RPBE//rev-vdW-DF2 run on reaction MoHOCl₃* + H* → MoOCl₃* + H₂* on the Mo(110) surface (remark: only an estimate, as no saddle converged) finished: activation barrier from the separately adsorbed reactants = 0.94 eV
optB88-vdW//rev-vdW-DF2 run on reaction Ru(cymene)(chd)* + O* → Ru(cymene)* + cyclo[CH(O)CH2CH2CHCHCH]* on Ru(10-15), chd: 1,3-cyclohexadiene, cymene: p-cymene (remark: the same calculation in rev-vdW-DF2 missed its lab check; the barrier may be far too high, as the path may not begin at the reactant's lowest pose) finished: activation barrier from the separately adsorbed reactants = 2.80 eV